Calculations on a surface N atom (bonded to 3 Ga, and to Pt of the adsorbate; level with the adsorbate-free surface's top heavy atom) beside intact adsorbed Pt(MeCp)Me3 on bare GaN(10-10) (coverage 1.01 per nm²) with r²SCAN+rVV10 (remark: partly dissociated, with a bond stretched by over 18%; at best metastable, as a reacted form is lower) yield a length of the shortest nitrogen–gallium bond of 1.84 Å, a longest N-Ga bond distance of 1.94 Å and a N(surface)-Pt(adsorbate) bond distance of 2.39 Å.